Calculated properties

| compound | space group | case | expt. | method | remark | result |
|---|---|---|---|---|---|---|
| Y₂NiZnSi₂ | Pmm2, No. 25 | at a pressure of 7.5 GPa | - | PBEsol | doubtful: it relaxed to a cell whose proportions differ from the given one's by over 8% | frequency of the lowest Γ-point optical mode (negative values denote imaginary frequencies) 126.5 1/cm |
| TaHfW₃ | I4mm, No. 107 | lattice fixed to that of TaNbW₃ | - | rev-vdW-DF2 | - | N(E) within ~0.2 eV of EF 0.812 states/eV per atom |
| BeCd2Te3 | Cmc21 | - | - | r²SCAN | - | density 5.619 g/cc; average nearest-neighbour interatomic distance 2.581 angstrom; a-axis lattice constant 13.22 angstrom; cell parameter along the b axis 7.648 angstrom; c 7.207 angstrom; Cd-site bond length averaged over the 4 nearest neighbours 2.837 angstrom |
| Ni₈B₃C | P422, No. 89 | - | - | SevenNet-l3i5 (machine-learned potential) | - | cell volume per atom 9 Å3/atom |
| TiVInC | P3̄m1, No. 164 | - | - | PBEsol | - | electron-phonon resistivity at 300 K 32 μΩ-cm |
| Mg₂ScZn₆ | P6/mmm, No. 191 | - | - | r²SCAN | - | density 5.373 g/cc; average nearest-neighbour interatomic distance 2.652 angstrom; a-axis lattice constant 7.547 angstrom; c 3.044 angstrom; Sc-site bond length averaged over the 14 nearest neighbours 2.958 angstrom |
| Sr₂AgAs | Fm3̄m, No. 225 | - | - | BEEF-vdW | - | theoretical energy band gap 0.1 eV |
| CaLa₂Ga₃ | P4/mmm, No. 123 | - | - | r²SCAN | - | formation energy -0.6 eV/atom |
| KNaLiAs | R3m, No. 160 | - | - | PBEsol | - | VRH shear modulus G 11.23 GPa; Young's modulus (Voigt–Reuss–Hill average) 27.46 GPa; elastic modulus C11 48.64 GPa; elastic modulus C12 10.55 GPa; elastic modulus C13 5.17 GPa; elastic modulus C33 22.07 GPa |
| CoAsS | P2₁3, No. 198 | lattice fixed to that of RhAsS | unstrained CoAsS (cobaltite, Pca21): band gap 0.5 eV | HSE06 | - | theoretical energy band gap 1.7 eV |
| pyrite-type PtSb₂ | - | biaxially strained by -2.25% in the (001) plane | - | PBEsol | - | frequency of the lowest Γ-point optical mode (negative values denote imaginary frequencies) 73.47 1/cm |
| AgCuF₆ | R3̄, No. 148 | - | - | SevenNet-0 (machine-learned potential) | - | frequency of the lowest Γ-point optical mode (negative values denote imaginary frequencies) 51.32 1/cm |
| IrPtAl₂ | Cmme, No. 67 | - | - | PBEsol | - | N(E) within ~0.4 eV of EF 0.419 states/eV per atom; VRH shear modulus G 84.43 GPa; Young's modulus (Voigt–Reuss–Hill average) 223.7 GPa; maximum phonon frequency at Γ (simulation cell) 419.9 1/cm; Poisson's ratio (Hill) 0.325; polycrystalline longitudinal sound velocity 5.013 km s⁻¹ |
| FrLiS | Cmcm | - | - | HSE06 | - | theoretical energy band gap 2.8 eV |
| TiWB₂ | Amm2, No. 38 | - | - | r²SCAN | - | N(E) within ~0.2 eV of EF 0.199 states/eV per atom; average electron speed at the Fermi level 4.793 10⁵ m/s; direction-averaged ωp 3.755 eV; bulk resistivity × MFP, directional mean 19.88 10⁻¹⁶ Ω m² |
| RbAcTe2 | P63/mmc | - | - | PBEsol | without LO-TO splitting | highest phonon wavenumber at q = 0 (without LO–TO splitting) 134 1/cm |
| TiHf₂B₆ | P6/mmm, No. 191 | - | - | PBEsol | - | electron-phonon resistivity at 300 K 6 μΩ-cm |
| zinc blende ZnTe | - | sheared by +1.5% between the [001] and [110] axes | unstrained ZnTe (cubic, F-43m): electronic permittivity 7.3 (300 K), refractive index 2.99 (at 633 nm) | r²SCAN | - | frequency of the lowest Γ-point optical mode (negative values denote imaginary frequencies) 174.7 1/cm; average high-frequency dielectric constant 7.853; long-wavelength index of refraction (isotropic average) 2.802 |
| PbNb₂O₆ | C2/m, No. 12 | - | PbNb2O6 (tungsten bronze): static permittivity 225 (ceramic, 298 K) | PBEsol | - | static k value 29 |
| GeSi₂C₃ | Cm, No. 8 | biaxially strained by +1% in the (001) plane | - | PET-OMat-S (machine-learned potential) | - | cell volume per atom 12 Å3/atom |
| BeCd₂O₃ | Imm2, No. 44 | lattice fixed to that of BeZn₂O₃ | - | HSE06 | - | theoretical energy band gap 2.3 eV |
| TiHfCu₂Ge₄ | P4mm, No. 99 | - | - | PBEsol | - | elastic modulus C33 197.9 GPa; elastic modulus C44 94.52 GPa; Poisson's ratio (Hill) 0.247; polycrystalline longitudinal sound velocity 5.217 km s⁻¹; transverse wave speed cT in a polycrystalline solid 3.023 km s⁻¹; ΘD (elastic) 403.4 K |
| Pd₄Al₃ | Immm, No. 71 | - | - | TM | - | N(E) within ~0.2 eV of EF 0.362 states/eV per atom |
| ReB2-type RuB2 | P63/mmc | +1% uniaxial strain along [0001] | - | r2SCAN+SOC | - | N(E) within ~0.2 eV of EF 0.342 states/eV per atom; strain-induced change in total energy 2.065 meV/atom; uniaxial stress (tension positive) 7.613 GPa |